r2SCAN gives WCuSr<sub>2</sub>O<sub>6</sub> (I4/m) a magnetization M of 0.00 μB per atom.